crystal, symmetry, case, theory, remark, result
NiAl, "Pm-3m, no. 221", "chlorine trapped by the nickel vacancy, Cl coordinated by 8 Al and 6 Ni", PBEsol on rescaled r2SCAN geometries, "not checked against measurements; the small cell strains the interstitial, raising its energy", "binding energy of interstitial Cl to the vacancy (positive if they attract, without zero-point energy) 3.09 eV; binding energy of interstitial Cl to the vacancy (positive if they attract, with zero-point energy from r2SCAN) 3.13 eV"
TaN, "P-62m, no. 189", "chlorine trapped by the tantalum vacancy, lowest in energy of the symmetry-distinct Ta sites, Cl coordination: 1 Ta + 6 N", PBEsol on rescaled r2SCAN geometries, "not checked against measurements; the small cell strains the interstitial, raising its energy; includes the vacancy's move to another kind of site", "binding energy of interstitial Cl to the vacancy (positive if they attract, without zero-point energy) 3.88 eV; binding energy of interstitial Cl to the vacancy (positive if they attract, with zero-point energy from r2SCAN) 3.90 eV"
CuAl2, "I4/mcm, no. 140", "chlorine trapped by the aluminum vacancy, Cl coordinated by 4 Al and 2 Cu", r2SCAN+rVV10 on rescaled r2SCAN geometries, not checked against measurements, "binding energy of interstitial Cl to the vacancy (positive if they attract, without zero-point energy) 1.60 eV; binding energy of interstitial Cl to the vacancy (positive if they attract, with zero-point energy from r2SCAN) 1.60 eV"
AuAl2, Fm-3m, "Cl trapped at a vacancy of Al, Cl next to 4 Au and 6 Al", r2SCAN+rVV10 on rescaled r2SCAN geometries, not checked against measurements, "binding energy of interstitial Cl to the vacancy (positive if they attract, without zero-point energy) 2.35 eV; binding energy of interstitial Cl to the vacancy (positive if they attract, with zero-point energy from r2SCAN) 2.35 eV"
TiAl3, "I4/mmm, no. 139", "chlorine trapped by the aluminum vacancy, most stable Al vacancy site, Cl with 4 Ti and 8 Al neighbors", r2SCAN meta-GGA, not checked against measurements, "binding energy of interstitial Cl to the vacancy (positive if they attract, without zero-point energy) 4.93 eV; binding energy of interstitial Cl to the vacancy (positive if they attract, with zero-point energy) 4.95 eV"
Rh, Fm-3m, "Cl trapped at a vacancy, Cl next to 12 Rh", r2SCAN+rVV10 on rescaled r2SCAN geometries, "not checked against measurements; the small cell strains the interstitial, raising its energy", "binding energy of interstitial Cl to the vacancy (positive if they attract, without zero-point energy) 4.62 eV; binding energy of interstitial Cl to the vacancy (positive if they attract, with zero-point energy from r2SCAN) 4.67 eV"
TiN, "Fm-3m, no. 225", "chlorine trapped by the titanium vacancy, Cl coordinated by 6 N and 4 Ti", r2SCAN+rVV10 on rescaled r2SCAN geometries, "not checked against measurements; the small cell strains the interstitial, raising its energy", "binding energy of interstitial Cl to the vacancy (positive if they attract, without zero-point energy) 2.83 eV; binding energy of interstitial Cl to the vacancy (positive if they attract, with zero-point energy from r2SCAN) 2.83 eV"
RuAl, "Pm-3m, no. 221", "chlorine trapped by the aluminum vacancy, Cl coordinated by 8 Ru and 6 Al", RPBE on rescaled r2SCAN geometries, "not checked against measurements; the lone vacancy reconstructs, with one Ru atom moved from its own site to a site of Al", "binding energy of interstitial Cl to the vacancy (positive if they attract, without zero-point energy) 3.94 eV; binding energy of interstitial Cl to the vacancy (positive if they attract, with zero-point energy from r2SCAN) 3.98 eV"